DFT results

r²SCAN+U predicts that La3Ti3O8Se2 (P21/m) has an E(VB) − E(VB−1) in the spin channel of the valence-band maximum of 0.21 eV. r²SCAN predicts that ScCu₈Zn₄ (I4/mmm, No. 139) has an ε2 at 3 eV excluding the intraband (Drude) term of 10 and an ε2 at 5 eV excluding the intraband (Drude) term of 4.6. r²SCAN predicts that NbCr2Pt8 (Immm) has a mean net atomic charge of Nb from Bader analysis of 1.74 e, a mean net atomic charge of Cr from Bader analysis of 1.16 e and a mean net atomic charge of Pt from Bader analysis of -0.51 e. r²SCAN+rVV10 gives NaAc₅S₈ (I-4, No. 82) a valence-band hole effective mass within the ab plane of 1.3 mₑ and a hole mass parallel to the c-axis of 2.2 mₑ. HSE predicts that Fe(SeO4)F (P-1) has a theoretical energy gap of 4.01 eV. r²SCAN gives YV₂Al₂₀ (Fd-3m, No. 227) a minimum V–Al interatomic distance of 2.55 Å, a shortest Al–Al distance of 2.68 Å and a minimum Y–Al interatomic distance of 3.12 Å. r²SCAN predicts that Nb₂MnPd (P4/mmm, No. 123) has a minimum Nb–Mn interatomic distance of 2.81 Å and a shortest Pd–Pd distance of 2.83 Å. r²SCAN gives ZrMn₆Ge₅Sb (P-6m2, No. 187) a mean net atomic charge of Zr from Bader analysis of 1.56 e, a mean net atomic charge of Mn from Bader analysis of 0.27 e, a mean net atomic charge of Ge from Bader analysis of -0.59 e and a mean net atomic charge of Sb from Bader analysis of -0.21 e. r²SCAN gives Y₃Rh₂Ir (P4/mmm, No. 123) an absorption cross section per unit volume of a small sphere in water from 400 to 700 nm of 24 μm²/μm³ and an absorption cross section per unit volume of a small sphere in water from 700 to 1350 nm of 5.2 μm²/μm³. r²SCAN gives ZrW₄Mo₅ (P4/mmm, No. 123) a minimum W–Mo interatomic distance of 2.70 Å and a minimum Zr–Mo interatomic distance of 2.88 Å. r²SCAN predicts that KCoZnH6 (P312) has a main component Vzz of the EFG tensor at K of -2.51 ×10²¹ V/m², a potassium electric field gradient (EFG) asymmetry parameter of 0.00, a K quadrupolar coupling magnitude of 3.66 MHz, a highest ν_NQR(K) of 1.83 MHz, a main component Vzz of the EFG tensor at Co of 2.48 ×10²¹ V/m² and a cobalt electric field gradient (EFG) asymmetry parameter of 0.00. r²SCAN predicts that Mg₃AgIn (Pm-3m, No. 221) has an Ag 4d projected DOS at the Fermi level (states/eV per Ag atom) of 0.031, an In 5s projected DOS at the Fermi level (states/eV per In atom) of 0.077 and an In 5p projected DOS at the Fermi level (states/eV per In atom) of 0.46.